{"formula": "rhombohedral KNbO3", "xc": "PBEsol", "lowest zone-center optical phonon frequency (negative if imaginary) [cm⁻¹]": 179.3, "mean clamped-ion dielectric constant": 5.548, "experiment": "KNbO3 (Amm2): electronic permittivity 4.69"}
{"formula": "ThInTe", "sg": "P4/nmm", "xc": "PBEsol", "lowest zone-center optical phonon frequency (negative if imaginary) [cm⁻¹]": 50.97}
{"formula": "CdZnS2", "sg": "R3m", "case": "in the CdZnSe2 lattice", "xc": "PBE", "lowest zone-center optical phonon frequency (negative if imaginary) [cm⁻¹]": 60.01}
{"formula": "CoPtAgAl", "sg": "F-43m", "xc": "PET-OMat-S (machine-learned potential)", "lowest zone-center optical phonon frequency (negative if imaginary) [cm⁻¹]": 130.6}
{"formula": "L12 Au3Ni", "xc": "EAM (force field)", "lowest zone-center optical phonon frequency (negative if imaginary) [cm⁻¹]": 82.92}
{"formula": "rock-salt SiC", "sg": "Fm-3m", "case": "uniaxially strained by +3.6% along [111], zero transverse strain", "xc": "PET-OMat-S (machine-learned potential)", "lowest zone-center optical phonon frequency (negative if imaginary) [cm⁻¹]": 315.8}
{"formula": "1T-SnSe2", "case": "uniaxial strain ε = -1.5% along [1-100]", "xc": "revPBE+D3(BJ)", "lowest zone-center optical phonon frequency (negative if imaginary) [cm⁻¹]": 133.3}
{"formula": "Fe7Pt", "sg": "Im-3m", "xc": "MACE-MPA-0 (machine-learned potential)", "lowest zone-center optical phonon frequency (negative if imaginary) [cm⁻¹]": 102.1}